Computed values

crystal  case  method  remark  Ir 4f7/2 core-level binding energy (CLBE, Fermi-level reference, aligned to one measured peak) [eV]  binding energy offset of the iridium 4f7/2 photoemission peak from the substrate's own peak [eV]
Ir(111), with a quarter layer of O in fcc hollows (2×2)  surface Ir atom (bonded to H and 9 Ir; 1.2 Å below the adsorbate-free surface's top heavy atom) beside the adsorbed product of the step Pt(MeCp)Me3 → C9H15Pt* + H* (Pt(MeCp)Me3 dissociates at a C-H bond of the ring's methyl), coverage 0.98 per nm²  RPBE ΔSCF on r2SCAN+rVV10 geometries  its lab check passed, but had no case like this; the product may have lower forms  60.44  -0.37